Calculated properties

Task: estimate the HSE06 result for a (0001)-oriented surface of Mg4IrCu2 (space group R-3m) (14.1 Å film).
Answer: work function 3.42 eV

Q: What does r²SCAN+SOC give for Pt-site Si (SiPt) (4-fold site) in Pd3Pt2NiGe3 (space group Pm) (1 in 8) (remark: doubtful: it includes the strain energy of another functional's geometry)?
A: The substitution energy is 2.17 eV.

Q: What does PBEsol give for a neutral Ag vacancy in Ag3VSe4 (space group P-43m) (32-atom cell, from the pure elements)?
A: The formation energy is 0.51 eV.

Q: What does HSE06 give for a (100)-oriented surface of ZrNi5B2 (space group Immm) (6.7 Å film)?
A: The density of states within about 0.2 eV of the Fermi level is 0.360 states/eV per atom.

Task: estimate the TASK result for KGeVCl6 (space group P312) (remark: doubtful: the gap is so narrow that the bands may be inverted).
Answer: hole mass (harmonic mean over directions) 3.301 m_e

Q: What does optPBE-vdW give for CoPtGeSi (space group Pmc21)?
A: The density of states within about 0.4 eV of the Fermi level is 0.288 states/eV per atom.

Task: estimate the r2SCAN result for a neutral K vacancy defect (VK) in K2HfPoO6 (space group Fm-3m) (30-atom cell, from the pure elements).
Answer: formation energy 5.24 eV

Q: What does PET-OMat-S (machine-learned potential) give for Cr2Ta2C3 (space group C2/m)?
A: The bulk modulus is 232 GPa.

Task: estimate the r2SCAN result for Pt-site Pd (PdPt) in Mg2Sc3Pt3 (space group P63/mcm) (1 in 12).
Answer: density of states within about 0.4 eV of the Fermi level 0.657 states/eV per atom

Task: estimate the r2SCAN result for the (001) surface of Cd2SiO4 (space group Fddd) (14.8 Å film).
Answer: surface energy 0.96 J/m²

Q: What does PBEsol+DMFT give for Mn-site Ag (AgMn) (12-fold site) in epsilon-tetramanganese nitride (1 in 32)?
A: The largest lasting moment of a d shell in the paramagnet is 3.880 μB and the largest instantaneous moment of a d shell is 3.966 μB.

Q: What does PBEsol+DMFT give for Hf5MnFe4 (space group P4/mmm)?
A: The largest lasting moment of a d shell in the paramagnet is 0.641 μB, the largest instantaneous moment of a d shell is 1.965 μB and the mass enhancement of the quasiparticles is 1.509.

Q: What does r2SCAN give for Sr2Cd11C13N26 (space group P-1) (far pair)?
A: The interaction energy of the pair (negative for attraction) is -0.049 eV.

Task: estimate the r²SCAN+SOC result for a neutral Nb vacancy defect (VNb) (site 1 of 2) in Hf2TaNb3C6 (space group P-3m1) (36-atom cell).
Answer: density of states within about 0.4 eV of the Fermi level 0.259 states/eV per atom

Q: What does PBEsol give for a (110)-oriented surface of PbSn2S2Se (space group Cmc21) (11.3 Å film) (remark: doubtful: the cell's symmetry or starting geometry may have kept it from a lower structure)?
A: The surface energy is 0.15 J/m².

Task: estimate the PET-OMAD-S (machine-learned potential) result for Pd3Cu3Au2 (space group Cmmm).
Answer: volume 14.0 Å³ per atom

Task: estimate the HISS result for a (010)-oriented surface of MgCd2SSe2 (space group Cmc21) (7.3 Å film).
Answer: calculated band gap 3.17 eV

Q: What does HSE06 give for I substituting for Se in MgCu2SnSe4 (space group P-42m) (12.5% I)?
A: The density of states within about 0.4 eV of the Fermi level is 0.160 states/eV per atom.

Task: estimate the HSE06+D3 result for SnPt2O6 (space group C2/m).
Answer: calculated smallest direct gap 3.565 eV

Task: estimate the rVV10 result for a 2D slab of ordered WS1.4Se0.6 (space group Cm) (2 layers).
Answer: hole mass (harmonic mean over directions) 1.013 m_e

Q: What does MACE-MPA-0 (machine-learned potential) give for a (010)-oriented surface of SrBiO2Br (space group P21/m) (6.4 Å film) (remark: doubtful: the cell's symmetry or starting geometry may have kept it from a lower structure)?
A: The surface energy is 0.49 J/m².

Task: estimate the HSE06 result for the (11-20) surface of Cs5CuBi2 (space group R-3m) (16.1 Å film).
Answer: electron affinity 1.87 eV

Q: What does HSE06 give for P-site Te (TeP) in In2Al2PAs3 (space group P-4m2) (1 in 4)?
A: The calculated widest gap near the Fermi level is 1.491 eV and the calculated gap between filled and empty levels is 0.000 eV.

Task: estimate the SevenNet-l3i5 (machine-learned potential) result for H6InGaN2F6 (space group Cm).
Answer: highest zone-centre vibration of the computed cell 3418 cm⁻¹ and energy of mixing from H3GaNF3 and H3InNF3 in the Aem2 structure -2.197 meV/atom

Task: estimate the OFR2 result for MgYCu (space group P-62m).
Answer: density of states within about 0.4 eV of the Fermi level 0.830 states/eV per atom

Task: estimate the EAM (force field) result for Cu7Al3 (space group C2/m).
Answer: shear modulus (Hill average) 56.04 GPa, Young's modulus (Hill average) 149.7 GPa, Poisson's ratio (Hill average) 0.336, longitudinal speed of sound in a polycrystal 5.632 km/s, transverse speed of sound in a polycrystal 2.799 km/s and elastic Debye temperature 406.1 K

Task: estimate the r2SCAN result for a neutral Ag vacancy defect (VAg) in Ag2CrGaF8 (space group Cmmm) (24-atom cell).
Answer: mean outward shift of the defect site's first shell of neighbours 0.026 Å and largest shift of a host atom 0.209 Å

Task: estimate the r2SCAN result for a (10-11)-oriented surface of Ta7Fe6 (space group R-3m) (4.2 Å film) (remark: doubtful).
Answer: work function 4.09 eV

Task: estimate the r²SCAN+rVV10 result for Ni-site Pd (PdNi) in BaNi2Cu3 (space group Cmcm) (1 in 8).
Answer: density of states within about 0.4 eV of the Fermi level 0.667 states/eV per atom

Task: estimate the HSE12s+SOC result for a (010)-oriented surface of La3ScO6 (space group Amm2) (4.7 Å film).
Answer: electron affinity 2.48 eV

Task: estimate the HISS result for GdYSc2O6 (space group Pmn21).
Answer: bulk modulus 186 GPa

Q: What does PBEsol give for the (001) surface of VNiGe (space group Pnma) (3.5 Å film)?
A: The density of states within about 0.2 eV of the Fermi level is 1.164 states/eV per atom.